Simulation summary

At the rev-vdW-DF2 level, BH adsorbed on Mo(110) shows a nearest surface Mo distance from adsorbate B of 2.10 Å, a nearest surface Mo distance from adsorbate H of 2.08 Å and a length of the B–H bond in the adsorbed state of 1.26 Å.